Simulation summary

Calculations on C18H10S2 (space group P21/c) with DFT-HSE06 yield a theoretical energy gap of 2.63 eV.
With DFT-HSE06, we obtain for MnSbTe (space group #14) a theoretical energy gap of 0.00 eV.
Calculations on AgRhNpO6 (space group P-31c) with DFT-HSE06 yield a theoretical energy gap of 0.10 eV.
With DFT-HSE06, we obtain for Cs3La2DyS6 (space group C2/m) (remark: 4f levels left out) a theoretical energy gap of 3.22 eV.